With PBE+D3(BJ), we obtain for stannite-type ZnCu2GeTe4 (under biaxial strain of -1% in the (100) plane) an atomic volume of 27 Å^3/atom.
With PBE+D3(BJ), we obtain for a sheet of antimony telluride (Sb2Te3) (under an in-plane biaxial strain of +1.5%) an EA of 4.4 eV.